Computed values

HSE06 gives the Nb_Hf-Sn_Hf associate in baddeleyite-type HfO2 (charge 0, spin 1/2, about C1 symmetry, nucleus: Nb with 7 O at 1.98 to 2.27 Å, part of the defect and with the most spin) (remark: transition-metal guests' couplings missed their lab check; much of the isotropic part may be the PAW potential's error; the PAW potential put a test molecule's isotropic part far off; the orbital term is left out, and may be large) a principal ⁹³Nb hyperfine value (smallest in size) of -27.4 MHz, a principal ⁹³Nb hyperfine value (middle in size) of -342 MHz, a principal ⁹³Nb hyperfine value (largest in size) of -370 MHz and a core-polarization part of the isotropic ⁹³Nb hyperfine coupling of -48.4 MHz.